Calculated properties

With MACE-MPA-0 (machine-learned potential), we obtain for Ti₂ZrN₂O (I4mm, tetragonal) ((100) plane strained biaxially by +0.5%) an energy relative to the unstrained cell of 0.576 meV/atom and a mean in-plane stress, positive in tension of 1.700 GPa. With SevenNet-l3i5 (machine-learned potential), we obtain for Mo₆TaTi (P4/mmm, tetragonal) (+3% [100] uniaxial strain, lateral dimensions fixed) an energy relative to the unstrained cell of 11.96 meV/atom and a uniaxial stress, positive in tension of 7.682 GPa. Calculations on La₈Te (P6̄2m, hexagonal) ([112̄0], [11̄00] shear strain component = +1.5%) with PET-MAD-S 1.6 (machine-learned potential) yield an energy relative to the unstrained cell of 0.235 meV/atom and a shear stress of 0.167 GPa. With SevenNet-l3i5 (machine-learned potential), we obtain for Sr2HfRuO6 (I4/m) (+2.4% uniaxial strain along [110]) an energy relative to the unstrained cell of 5.479 meV/atom and a uniaxial stress, positive in tension of 5.473 GPa.